Calculated properties

Crystal, System, Method, Remark, Energy of mixing from GeBiSbSe4 and GeBiAsSe4 as such sheets [meV/atom]
Ge3Bi3SbAs2Se12, ultrathin sheet, PBEsol, doubtful: it includes the strain energy of another functional's geometry, 2.606